Computed values

Measurements on ZnP2 (tetragonal, P41212) find a formation enthalpy of -101.7 kJ/mol (298 K). Calculations on zinc diphosphide (P21/c) with r²SCAN yield a formation energy of -0.31 eV per atom.
With r²SCAN, we obtain for a W8C7(11-20) slab (P-6m2) a work function of 5.08 eV.